DFT results

We ran PW91 on the (11-20) rhombohedral strontium disilicide surface (space group R-3m) (3.9 Å thick film) (remark: doubtful) and found that its density of states within about 0.2 eV of the Fermi energy is 0.294 states/eV per atom.